First-principles data

We ran rev-vdW-DF2//r²SCAN+rVV10 on NH$_3$ adsorbed on β-Si$_3$N$_4$(0001) carrying 6.0 F atoms and 6.0 NH groups per square nanometre (non-dissociative adsorption, θ = 0.67 nm⁻²) (remark: not checked against measurements) and found that its adsorption energy (negative if bound) is -0.39 eV.
We ran DFT (r2SCAN) on interstitial F in amorphous In-Ga-Zn oxide (In:Ga:Zn = 4:2:3) (at a site where it rests at charge -1 as a fluoride ion, with F bonded to In at 2.25 Å, In at 2.31 Å, In at 2.47 Å, Fermi level at the conduction band minimum, against ½F2) (remark: a learned potential made the glass; not checked against measurements; one site in one model) and found that its formation energy (charge -1) is -3.22 eV.
We ran HSE06 on r²SCAN geometries on an H atom (of a hydroxyl; nearest O at 0.971 and 2.51 Å; its O has Ga at 1.90 Å (which has 4 O), In at 2.30 Å (6 O)) at interstitial H (charge -1; as a hydroxyl; nearest metals Ga at 2.4 Å, In at 2.6 Å, In at 2.6 Å, Zn at 3.0 Å and Ga at 3.2 Å) in a-InGaZnO$_4$ (cooling rate 270 K/ps) (remark: such values missed their lab check, which had only other elements; a learned potential made the glass; it may ionize in a larger cell; metals trap two of the electrons, and in HSE06 such forms are almost never as stable as charge +1; includes a lasting rearrangement of the glass) and found that its quadrupole coupling C_Q of ²H is 0.284 MHz and its field-gradient asymmetry η is 0.04.
When gaseous MoF4 (name: molybdenum tetrafluoride) is calculated with ωB97X-D3(BJ), the Hirshfeld charge on the Mo atom is 1.01 e, the Hirshfeld charge on each F atom is -0.25 e, the Hirshfeld spin population on the Mo atom is 1.60 and the Hirshfeld spin population on each F atom is 0.10.
We ran r²SCAN on HSE06 geometries on the phosphorus-vacancy pair ($\mathrm{P_{Si}}$–$\mathrm{Va_{Si}}$) in 4H-SiC (4H polytype, charge -2, spin 1/2, on the hexagonal site of Si and the quasi-cubic site of Si, about C1 symmetry, nucleus: Si with 4 C at 1.83 to 1.91 Å, 1.83 Å from the atom with the most spin, the lower in isotropic coupling's size of 2 such) and found that its net spin on the atom (in its Voronoi cell) is 0.002 electrons.
We ran r²SCAN+rVV10//rev-vdW-DF2 on the conversion of adsorbed Ti(N(CH$_3$)$_2$)2Cl$_2$ and Al(CH$_3$)$_3$ species into adsorbed Ti(N(CH$_3$)$_2$)2Cl and Al(CH$_3$)$_3$Cl species on Al$_3$Ti(110) with Al termination (remark: the same calculation in rev-vdW-DF2 missed its lab check; may include the slab's own magnetism; only an estimate, as no saddle converged) and found that its activation barrier from the separately adsorbed reactants is 0.97 eV.
When aniline/W(110) (clean surface) (non-dissociative adsorption, θ = 0.88 nm⁻²) is calculated with r²SCAN+rVV10, the shortest bond from adsorbate C to surface W is 2.19 Å, the shortest bond from adsorbate N to surface W is 2.28 Å, the largest change in C-C bond length on adsorption is 0.084 Å, the largest change in C-N bond length on adsorption is 0.056 Å and the largest change in C-H bond length on adsorption is 0.026 Å.
When the etch step F(g) → F (on its neighbour Si), with the surface's Si-Si parted (the first reaction of F• near the Si-Si back bond of (*Si)2(*SiF)SiF) on (2×1) Si(100) with F on every dimer atom, one each (in-plane supercell area: 1.18 nm2) is calculated with r²SCAN+rVV10, the length of the new Si-F bond in the product is 1.64 Å.
We ran rev-vdW-DF2 on the δ-Ni$_2$Si(100) slab in which one Si atom 3.5 Å below the Ni-terminated surface is replaced by F (b < a < c setting) (remark: this method missed its lab check on pure metals; the clean slab may be magnetic) and found that its substitution energy (F taken from gaseous HF minus ½ H2, Si returned to solid Si) is 3.94 eV.
When a neutral Br atom interacting with a neutral Os atom in vacuum (collision: head-on, energy: CM frame, electronic state: lowest found) is calculated with scalar-relativistic MP2 (remark: not checked against measurements; lacks spin-orbit coupling, which matters here), the distance of closest approach (at 1 eV) is 1.825 Å, the distance of closest approach (at 3 eV) is 1.754 Å, the distance of closest approach (at 10 eV) is 1.611 Å, the distance of closest approach (at 30 eV) is 1.412 Å and the distance of closest approach (at 100 eV) is 1.162 Å.
We ran hybrid DFT (HSE06) on fluorine substituting for oxygen in α-quartz SiO$_2$ (P3$_2$21) (total magnetic moment 1 μB for q = 0 and 0 μB for q = -1, metastable configuration at q = -1) (remark: one charge is never the lowest (negative U)) and found that its transition level above valence band (0/-1) is 5.99 eV and its transition level below conduction band (0/-1) is 1.83 eV.
We ran HSE06 on r²SCAN geometries on an In atom (neighbours O at 2.13, 2.17, 2.18 and 2.18 Å; nearest metal Zn at 3.11 Å; 2.03 Å from the defect) with the most spin in its sphere at an O vacancy holding one H (charge 0; as H on metal; the missing O was bonded to 2 In and 1 Zn; nearest metals In at 2.0 Å, In at 2.0 Å, Zn at 3.0 Å, Zn at 3.3 Å and In at 3.7 Å) in a-In-Zn-O (cation ratio In:Zn = 2:1) (remark: not checked against measurements; a learned potential made the glass; it may ionize in a larger cell; this method's Ga and In couplings were 30 to 70% too small in two measured radicals; the isotropic part lacks core polarization; this form is never the stable one in HSE06) and found that its isotropic ¹¹⁵In hyperfine coupling is 4685 MHz, its principal ¹¹⁵In hyperfine value (smallest in size) is 4590 MHz, its principal ¹¹⁵In hyperfine value (middle in size) is 4596 MHz and its principal ¹¹⁵In hyperfine value (largest in size) is 4868 MHz.
When a neutral Sc atom interacting with a neutral Ti atom in vacuum (stationary Ti atom bombarded by Sc at the stated lab energy, classical treatment, repulsive wall only, lowest state found) is calculated with scalar-relativistic r²SCAN (remark: not checked against measurements), the nuclear stopping cross section (at 194 eV) is 310 eV Å², the nuclear stopping cross section (at 582 eV) is 546 eV Å², the nuclear stopping cross section (at 1939 eV) is 937 eV Å² and the nuclear stopping cross section (at 5818 eV) is 1310 eV Å².
We ran harmonic transition-state theory on rev-vdW-DF2 on the reaction COOH* → CO* + OH* on Mo(110) (remark: this method missed its lab check on barriers) and found that its log10 of the forward rate constant in s⁻¹ (200 °C) is 9.3, its log10 of the forward rate constant in s⁻¹ (300 °C) is 10.0, its log10 of the forward rate constant in s⁻¹ (400 °C) is 10.4 and its log10 of the backward rate constant in s⁻¹ (300 °C, per site at unit coverages) is -1.4.
We ran rev-vdW-DF2 on the conversion of adsorbed CH$_3$CHC(O)CHCCHC and adsorbed oxygen into adsorbed CH$_2$CHC(O)CHCCHC and adsorbed OH on Ru(0001) (remark: this method missed its lab check) and found that its activation barrier from the separately adsorbed reactants is 1.34 eV.
When the gas-phase reaction SiH3OCH(CH3)2 → SiHOCH(CH3)2 + H2 is calculated with transition-state theory on ωB97M-V//PBE0-D3(BJ) with Lindemann falloff (remark: this method missed its lab check on main-group rates), the log10 of the rate constant in s⁻¹ (300 °C, in 100 Pa of N2) is -11.0.
We ran DFT (PBEsol) on Fe on graphene (one adsorbed atom) (remark: the same calculation in r2SCAN+rVV10 missed its lab check on metal adatoms; functionals disagree on its spin) and found that its adsorption energy from the free atom (negative if bound) is -1.449 eV.
When the midpoint of the slip by 1/6[11-2] on (111) in a random fcc Cu0.833Ga0.167 alloy (without segregation) is calculated with RPBE on r²SCAN geometries (remark: not checked against measurements), the generalized stacking fault energy is 111 mJ/m².
We ran HSE06 on r²SCAN+rVV10 geometries on Zn-doped wurtzite Al$_{0.67}$Sc$_{0.33}$N with 12.5% cation substitution and compensating N vacancies on 4.17% of N sites (no applied stress, one SQS realization with cell contents Al$_{26}$Sc$_{16}$Zn$_6$N$_{46}$) (remark: this method missed its lab check) and found that its calculated band gap (counting any defect levels) is 1.99 eV.
We ran rev-vdW-DF2 on NH$_2$/Pt(111) (periodic surface cell of 1.29 square nanometres) (remark: the surface itself rearranges) and found that its work function (7.8 per nm²) is 3.49 eV and its mean Bader charge per adsorbate (7.8 per nm²) is -0.23 e.
We ran binary-encounter-Bethe (BEB) theory on Hartree-Fock orbitals with an ωB97M-V threshold on gaseous SnF (name: tin monofluoride) (remark: not checked against measurements) and found that its total electron-impact ionization cross section at 8 eV is 0.176 Å², its total electron-impact ionization cross section at 10 eV is 0.660 Å², its total electron-impact ionization cross section at 12 eV is 1.08 Å², its total electron-impact ionization cross section at 15 eV is 1.74 Å², its total electron-impact ionization cross section at 20 eV is 2.80 Å² and its total electron-impact ionization cross section at 30 eV is 4.14 Å².
We ran HSE06 on r²SCAN geometries on an O atom (bonded to 1 Ga and 2 Zn; 2.70 Å from the defect) at interstitial H (charge -1; as H on metal; nearest metals Zn at 1.7 Å, Zn at 1.7 Å, In at 2.8 Å, Ga at 3.0 Å and Zn at 3.4 Å) in amorphous In-Ga-Zn-O (In:Ga:Zn = 1:1:4) (remark: such values missed their lab check; a learned potential made the glass; usually not the lowest form at this charge) and found that its quadrupole coupling C_Q of ¹⁷O is 4.80 MHz.
We ran rev-vdW-DF2 on C$_2$H$_2$* dissociation to CHC* + H* on Si-terminated PtSi(011) (cell axes ordered b < a < c) (remark: this method missed its lab check) and found that its activation barrier from the adsorbed reactant is 2.21 eV and its energy of the transition state relative to the gas-phase reactant is -0.07 eV.
When tungsten substituting for hafnium in m-HfO$_2$ (energetically preferred configuration in each charge state) is calculated with DD-r²SCAN (remark: not checked against measurements), the relaxation volume (charge +1, Fermi level at the valence band top) is -5.0 Å³ and the relaxation volume (charge +1, Fermi level at the conduction band bottom) is -3.8 Å³.